Simulation summary

CuIn2AsS2 (space group I-4m2, tetragonal) / hybrid DFT (HSE06) / theoretical least direct gap: 0.64 eV
Ag2Mg2Fe(AsO4)3 (space group C2/c, monoclinic) / r²SCAN+U / theoretical least direct gap: 1.26 eV
NaGaTe3 (space group Pnma, orthorhombic) / hybrid DFT (HSE06) / theoretical least direct gap: 1.77 eV
BeMnO3 (space group R-3c, rhombohedral) / hybrid DFT (HSE06) / theoretical least direct gap: 2.86 eV
Zn4P6N12S (space group I-43m) / hybrid DFT (HSE06) / theoretical least direct gap: 5.99 eV
ordered BeTe0.8Se0.2 (space group R3m, rhombohedral) / hybrid DFT (HSE06) / theoretical least direct gap: 3.04 eV
AlAs / hybrid DFT (HSE06) / theoretical least direct gap: 2.87 eV [lab value: smallest direct gap 2.95 eV (zincblende, 300 K)]
W3MoTe2Se6 (space group R3m, rhombohedral) / hybrid DFT (HSE06) / theoretical least direct gap: 1.74 eV
YSbO3 (space group R-3, rhombohedral) / hybrid DFT (HSE06) / theoretical least direct gap: 5.02 eV / theoretical band gap with spin-orbit coupling: 4.74 eV / density: 3.30 g/cm³ / energy above competing phases: 139 meV/atom
SrI2·6H2O (space group P321, trigonal) / hybrid DFT (HSE06) / theoretical least direct gap: 4.49 eV
Cd5OS4 (space group I-4m2) / hybrid DFT (HSE06) / theoretical least direct gap: 1.74 eV
LiTiOF3 (space group Pc) / r²SCANh / theoretical least direct gap: 4.86 eV / density: 3.37 g/cm³ / energy above competing phases: 9 meV/atom